First-principles data

With r2SCAN, we obtain for NbMo7 (Fm-3m) a volumetric mass density of 9.82 g/cm^3, an energy relative to competing phases of 536 meV per atom, a cohesive energy per atom of 5.24 eV atom⁻¹ and a density of states at the Fermi energy of 1.34 per eV per atom.